TiTe2, sheet
functional: PET-MAD-S 1.6 (machine-learned potential)
average in-plane Young's modulus Y_2D: 42.84 N/m

Ga2SbAs in P-4m2
functional: PET-MAD-S 1.6 (machine-learned potential)
volume per atom: 25.8 Å3/atom

Nb4Sb2O in P-6m2
functional: MACE-MPA-0 (machine-learned potential)
remark: doubtful: it relaxed to a cell whose proportions differ from the given one's by over 8%; without LO-TO splitting
highest phonon wavenumber at q = 0 (without LO–TO splitting): 584 1/cm

Si3Ge3N8 in R3, ε_[0001] = +3%, uniaxial
functional: PBE+D3(BJ)
volume per atom: 10.8 Å3/atom

fcc Au
functional: revPBE
D(E) averaged from about 0.2 eV below to about 0.2 eV above E_F: 0.286 states/eV per atom
average v_F: 13.61 10⁵ m/s

HgCl in I4/mmm, +1% biaxial strain in the (100) plane
functional: rev-vdW-DF2
ΔE vs. the undeformed cell: 0.532 meV atom⁻¹
average of the two in-plane principal stresses (tension taken as positive): 0.341 GPa

SiGe in R3m
functional: GFN1-xTB (tight binding)
lowest optical phonon frequency at Γ (imaginary shown as negative): 69.73 1/cm

CdAl2S4 in Fd-3m, fixed ZnAl2S4 cell
functional: PBEsol
calculated minimum direct band gap: 2.511 eV
measured: unstrained CdAl2S4 (tetragonal, I-4): band gap 4.2 eV (approximate)